{"compound": "splitting of adsorbed MoO2Br2 into adsorbed MoOBr2 and one oxygen adatom on the silicon-terminated (10-11) plane of hexagonal MoSi2", "method": "harmonic transition-state theory on rev-vdW-DF2", "remark": "this method missed its lab check on barriers", "decadic logarithm of the forward rate coefficient in s⁻¹ at 200 °C": 5.1, "decadic logarithm of the forward rate coefficient in s⁻¹ at 300 °C": 6.5, "decadic logarithm of the forward rate coefficient in s⁻¹ at 400 °C": 7.5, "log10(k_rev/s⁻¹) at 300 °C, per site at unit coverages": 2.1, "log10 of the reactive uptake coefficient per gas-surface collision at T = 300 °C": 0.0}
{"compound": "CHCHC + O → CCHC + OH reaction with all species adsorbed on Rh(211)", "method": "harmonic transition-state theory on rev-vdW-DF2", "remark": "this method missed its lab check on barriers; a much lower path may exist", "log10(k_f/s⁻¹) at 200 °C, per site at unit coverages": -1.7, "log10(k_f/s⁻¹) at 300 °C, per site at unit coverages": 0.9, "log10(k_f/s⁻¹) at 400 °C, per site at unit coverages": 2.7, "log10(k_rev/s⁻¹) at 300 °C, per site at unit coverages": 2.4}
{"compound": "reaction Ti(N(CH3)2)2* → Ti(CH3NCH2)(N(CH3)2)* + H* on Al-terminated γ-TiAl(110)", "method": "harmonic transition-state theory on rev-vdW-DF2", "remark": "this method missed its lab check on barriers; the barrier may be too low, as DFT didn't follow the whole path", "decadic logarithm of the forward rate coefficient in s⁻¹ at 200 °C": 8.4, "decadic logarithm of the forward rate coefficient in s⁻¹ at 300 °C": 9.1, "decadic logarithm of the forward rate coefficient in s⁻¹ at 400 °C": 9.7, "log10(k_rev/s⁻¹) at 300 °C, per site at unit coverages": 6.2}
{"compound": "the reaction (CH3)3CNH* → (CH3)3CN* + H* on Mo(321)", "method": "harmonic transition-state theory on rev-vdW-DF2", "remark": "this method missed its lab check on barriers", "decadic logarithm of the forward rate coefficient in s⁻¹ at 200 °C": 5.6, "decadic logarithm of the forward rate coefficient in s⁻¹ at 300 °C": 6.9, "decadic logarithm of the forward rate coefficient in s⁻¹ at 400 °C": 7.9, "log10(k_rev/s⁻¹) at 300 °C, per site at unit coverages": 0.7}
{"compound": "SiH2Cl2* → SiH2Cl* + Cl* on the Si-terminated NiSi2(111) surface", "method": "harmonic transition-state theory on optB88-vdW//rev-vdW-DF2", "remark": "the same calculation in rev-vdW-DF2 missed its lab check on barriers", "decadic logarithm of the forward rate coefficient in s⁻¹ at 200 °C": 6.0, "decadic logarithm of the forward rate coefficient in s⁻¹ at 300 °C": 7.1, "decadic logarithm of the forward rate coefficient in s⁻¹ at 400 °C": 7.8, "log10(k_rev/s⁻¹) at 300 °C, per site at unit coverages": -0.2, "log10 of the reactive uptake coefficient per gas-surface collision at T = 300 °C": -5.1}
{"compound": "CHNH2* → CNH2* + H* on the Si-terminated CoSi2(111) surface", "method": "harmonic transition-state theory on optB88-vdW//rev-vdW-DF2", "remark": "the same calculation in rev-vdW-DF2 missed its lab check on barriers", "decadic logarithm of the forward rate coefficient in s⁻¹ at 200 °C": 4.6, "decadic logarithm of the forward rate coefficient in s⁻¹ at 300 °C": 6.2, "decadic logarithm of the forward rate coefficient in s⁻¹ at 400 °C": 7.4, "log10(k_rev/s⁻¹) at 300 °C, per site at unit coverages": 5.4}
{"compound": "CH2CHCHC* → CHCHCHC* + H* on N/Ti-terminated TiN(100)", "method": "harmonic transition-state theory on optB88-vdW//rev-vdW-DF2", "remark": "the same calculation in rev-vdW-DF2 missed its lab check on barriers", "decadic logarithm of the forward rate coefficient in s⁻¹ at 200 °C": -0.3, "decadic logarithm of the forward rate coefficient in s⁻¹ at 300 °C": 2.0, "decadic logarithm of the forward rate coefficient in s⁻¹ at 400 °C": 3.5, "log10(k_rev/s⁻¹) at 300 °C, per site at unit coverages": 8.8}
{"compound": "CH3N(CH3)CHC(a) → N(CH3)2(a) + CHC(a), NiAl(110), Al/Ni termination", "method": "harmonic transition-state theory on rev-vdW-DF2", "remark": "this method missed its lab check on barriers", "decadic logarithm of the forward rate coefficient in s⁻¹ at 200 °C": 2.5, "decadic logarithm of the forward rate coefficient in s⁻¹ at 300 °C": 4.6, "decadic logarithm of the forward rate coefficient in s⁻¹ at 400 °C": 6.0, "log10(k_rev/s⁻¹) at 300 °C, per site at unit coverages": 7.7}
{"compound": "CH2CCHCH + O → CHCHCCH + OH reaction with all species adsorbed on Ru(10-15)", "method": "harmonic transition-state theory on rev-vdW-DF2", "remark": "this method missed its lab check on barriers", "log10(k_f/s⁻¹) at 200 °C, per site at unit coverages": 0.2, "log10(k_f/s⁻¹) at 300 °C, per site at unit coverages": 2.4, "log10(k_f/s⁻¹) at 400 °C, per site at unit coverages": 4.0, "log10(k_rev/s⁻¹) at 300 °C, per site at unit coverages": 2.6}
{"compound": "CHNH2* → CHNH* + H* on the Al-terminated Al3Ti(110) surface", "method": "harmonic transition-state theory on RPBE//rev-vdW-DF2", "decadic logarithm of the forward rate coefficient in s⁻¹ at 200 °C": 3.0, "decadic logarithm of the forward rate coefficient in s⁻¹ at 300 °C": 4.7, "decadic logarithm of the forward rate coefficient in s⁻¹ at 400 °C": 5.9, "log10(k_rev/s⁻¹) at 300 °C, per site at unit coverages": 3.2}
{"compound": "CH3CH2C(O)CHCCC + O → CH3CHC(O)CHCCC + OH reaction with all species adsorbed on Ir(211)", "method": "harmonic transition-state theory on RPBE//rev-vdW-DF2", "log10(k_f/s⁻¹) at 200 °C, per site at unit coverages": -6.3, "log10(k_f/s⁻¹) at 300 °C, per site at unit coverages": -3.0, "log10(k_f/s⁻¹) at 400 °C, per site at unit coverages": -0.7, "log10(k_rev/s⁻¹) at 300 °C, per site at unit coverages": 0.1}
{"compound": "the reaction Al(Cp)* → Al* + (Cp)* on Al-terminated RuAl(100)", "method": "harmonic transition-state theory on optB88-vdW//rev-vdW-DF2", "remark": "the same calculation in rev-vdW-DF2 missed its lab check on barriers; DFT didn't follow the whole path", "decadic logarithm of the forward rate coefficient in s⁻¹ at 200 °C": 9.3, "decadic logarithm of the forward rate coefficient in s⁻¹ at 300 °C": 9.8, "decadic logarithm of the forward rate coefficient in s⁻¹ at 400 °C": 10.1, "log10(k_rev/s⁻¹) at 300 °C, per site at unit coverages": 6.9, "log10 of the reactive uptake coefficient per gas-surface collision at T = 300 °C": 0.0}
{"compound": "reaction MoH2Cp2* → MoH2(cyclo[CCHCHCHCH])(Cp)* + H* on Mo/N-terminated β-Mo2N(001)", "method": "harmonic transition-state theory on rev-vdW-DF2", "remark": "this method missed its lab check on barriers; it probably has a faster way to split", "decadic logarithm of the forward rate coefficient in s⁻¹ at 200 °C": 8.7, "decadic logarithm of the forward rate coefficient in s⁻¹ at 300 °C": 9.4, "decadic logarithm of the forward rate coefficient in s⁻¹ at 400 °C": 9.9, "log10(k_rev/s⁻¹) at 300 °C, per site at unit coverages": 5.6, "log10 of the reactive uptake coefficient per gas-surface collision at T = 300 °C": 0.0}
{"compound": "OOH* dissociation to OH* + O* at the (111) surface of copper", "method": "harmonic transition-state theory on optB88-vdW//rev-vdW-DF2", "remark": "the same calculation in rev-vdW-DF2 missed its lab check on barriers", "decadic logarithm of the forward rate coefficient in s⁻¹ at 200 °C": 12.9, "decadic logarithm of the forward rate coefficient in s⁻¹ at 300 °C": 12.9, "decadic logarithm of the forward rate coefficient in s⁻¹ at 400 °C": 12.9, "log10(k_rev/s⁻¹) at 300 °C, per site at unit coverages": -9.3}
{"compound": "elementary step CH2NH* + * → CH2N* + H* on θ-CuAl2(001) with Al termination", "method": "harmonic transition-state theory on r2SCAN+rVV10//rev-vdW-DF2", "remark": "the same calculation in rev-vdW-DF2 missed its lab check on barriers", "decadic logarithm of the forward rate coefficient in s⁻¹ at 200 °C": -1.7, "decadic logarithm of the forward rate coefficient in s⁻¹ at 300 °C": 1.0, "decadic logarithm of the forward rate coefficient in s⁻¹ at 400 °C": 2.8, "log10(k_rev/s⁻¹) at 300 °C, per site at unit coverages": 5.6, "log10 of the reactive uptake coefficient per gas-surface collision at T = 300 °C": 0.0}
{"compound": "Ta–ligand bond scission (Ta((CH3)3CNH)(NH2)* → Ta(NH2)* + (CH3)3CNH*) on the N termination of ε-TaN(10-11)", "method": "harmonic transition-state theory on optB88-vdW//rev-vdW-DF2", "remark": "the same calculation in rev-vdW-DF2 missed its lab check on barriers", "decadic logarithm of the forward rate coefficient in s⁻¹ at 200 °C": 6.2, "decadic logarithm of the forward rate coefficient in s⁻¹ at 300 °C": 7.4, "decadic logarithm of the forward rate coefficient in s⁻¹ at 400 °C": 8.3, "log10(k_rev/s⁻¹) at 300 °C, per site at unit coverages": 7.7}
{"compound": "the reaction SiClN(C(CH3)(NCH3))(CH3)* → Me-amd* + SiCl* on Si-terminated MnP-type RhSi(011) (axes b < a < c)", "system": "Me-amd: N,N'-dimethylacetamidinate", "method": "harmonic transition-state theory on RPBE//rev-vdW-DF2", "decadic logarithm of the forward rate coefficient in s⁻¹ at 200 °C": 5.7, "decadic logarithm of the forward rate coefficient in s⁻¹ at 300 °C": 7.0, "decadic logarithm of the forward rate coefficient in s⁻¹ at 400 °C": 7.9}
{"compound": "CH3CH2C* dissociation to CH3CHC* + H* at the (111) surface of nickel", "method": "harmonic transition-state theory on RPBE//rev-vdW-DF2", "decadic logarithm of the forward rate coefficient in s⁻¹ at 200 °C": 3.2, "decadic logarithm of the forward rate coefficient in s⁻¹ at 300 °C": 4.9, "decadic logarithm of the forward rate coefficient in s⁻¹ at 400 °C": 6.1, "log10(k_rev/s⁻¹) at 300 °C, per site at unit coverages": 6.9}
{"compound": "reaction Al(CH3CH(CH2)CH3)(CH2CHCH2)* → Al(CH3CH(CH2)CH3)* + CH2CHCH2* on Al/Co-terminated CoAl(110)", "method": "harmonic transition-state theory on optB88-vdW//rev-vdW-DF2", "remark": "the same calculation in rev-vdW-DF2 missed its lab check on barriers", "decadic logarithm of the forward rate coefficient in s⁻¹ at 200 °C": 11.4, "decadic logarithm of the forward rate coefficient in s⁻¹ at 300 °C": 11.7, "decadic logarithm of the forward rate coefficient in s⁻¹ at 400 °C": 11.9, "log10(k_rev/s⁻¹) at 300 °C, per site at unit coverages": 9.1}
{"compound": "Si* + MoI4* → SiI* + MoI3* on Si-terminated Mo5Si3(110)", "method": "harmonic transition-state theory on rev-vdW-DF2", "remark": "this method missed its lab check on barriers", "log10(k_f/s⁻¹) at 200 °C, per site at unit coverages": 7.6, "log10(k_f/s⁻¹) at 300 °C, per site at unit coverages": 8.5, "log10(k_f/s⁻¹) at 400 °C, per site at unit coverages": 9.2, "log10(k_rev/s⁻¹) at 300 °C, per site at unit coverages": -8.2}
{"compound": "the reaction SiClF3* → SiClF2* + F* on Si-terminated NbSi2(10-12)", "method": "harmonic transition-state theory on r2SCAN+rVV10//rev-vdW-DF2", "remark": "the same calculation in rev-vdW-DF2 missed its lab check on barriers", "decadic logarithm of the forward rate coefficient in s⁻¹ at 200 °C": 4.2, "decadic logarithm of the forward rate coefficient in s⁻¹ at 300 °C": 5.5, "decadic logarithm of the forward rate coefficient in s⁻¹ at 400 °C": 6.4, "log10(k_rev/s⁻¹) at 300 °C, per site at unit coverages": 3.0, "log10 of the reactive uptake coefficient per gas-surface collision at T = 300 °C": -7.8}
{"compound": "*AlH(N(CH3)3) → *Al(N(CH3)3) + *H step on tungsten (110)", "method": "harmonic transition-state theory on RPBE//rev-vdW-DF2", "decadic logarithm of the forward rate coefficient in s⁻¹ at 200 °C": 12.4, "decadic logarithm of the forward rate coefficient in s⁻¹ at 300 °C": 12.6, "decadic logarithm of the forward rate coefficient in s⁻¹ at 400 °C": 12.7, "log10(k_rev/s⁻¹) at 300 °C, per site at unit coverages": 10.7}
{"compound": "SiFI3* → SiFI2* + I* on the Si-terminated TaSi2(10-12) surface", "method": "harmonic transition-state theory on RPBE//rev-vdW-DF2", "remark": "the reactant is unbound in this method, so this means little", "decadic logarithm of the forward rate coefficient in s⁻¹ at 200 °C": 9.6, "decadic logarithm of the forward rate coefficient in s⁻¹ at 300 °C": 10.1, "decadic logarithm of the forward rate coefficient in s⁻¹ at 400 °C": 10.5}
{"compound": "reaction Ir(C2H4)2(Cp)* → Ir(cyclo[CCHCHCHCH])(C2H4)2* + H* on Al/Ir-terminated IrAl(110)", "method": "harmonic transition-state theory on RPBE//rev-vdW-DF2", "remark": "the reactant is unbound in this method, so this means little", "decadic logarithm of the forward rate coefficient in s⁻¹ at 200 °C": 10.3, "decadic logarithm of the forward rate coefficient in s⁻¹ at 300 °C": 10.6, "decadic logarithm of the forward rate coefficient in s⁻¹ at 400 °C": 10.9}